We ran r2SCAN+rVV10 on Zr (0001) on a V2MoO8 (010) substrate and found that its shortest film–substrate distance is 2.11 Å and its dipole potential step across the interface is -2.27 eV.